Computed values

Task: estimate the DFT (PBEsol) result for BaSrO2 (P4/mmm, no. 123) (remark: doubtful: the cell and its end members may not have kept one structure).
Answer: BaO–SrO mixing energy (Fm-3m endmembers as reference) 46.31 meV per atom